Calculated properties

Within detailed balance with unit sticking on RPBE//rev-vdW-DF2, SiH₂Cl₂ surface species on a Mo₃Si(110) slab with silicon termination (remark: the same calculation in rev-vdW-DF2 missed its lab check on binding energies; some starts fell apart, so it may be short-lived) is found to have a log10(kd/s⁻¹) for desorption at 200 °C of 9.3, a log10(kd/s⁻¹) for desorption at 300 °C of 10.6 and a log10(kd/s⁻¹) for desorption at 400 °C of 11.5.
Within a collision-limit estimate on PBE0-D3(BJ), the gas-phase reaction [Sn(OtBu)2]2 → 2 Sn(OtBu)2 (remark: not checked against measurements) is found to have a log10 of an upper bound on the high-pressure rate constant in s⁻¹ at 200 °C of 3.3, a log10 of an upper bound on the high-pressure rate constant in s⁻¹ at 300 °C of 6.4 and a log10 of an upper bound on the high-pressure rate constant in s⁻¹ at 400 °C of 8.5.